Formula & Symmetry & Theory & Calculated band gap [eV] \\
\hline
orthorhombic Ru$_2$WTa$_3$ & Imma & HSE06 & 0.00 \\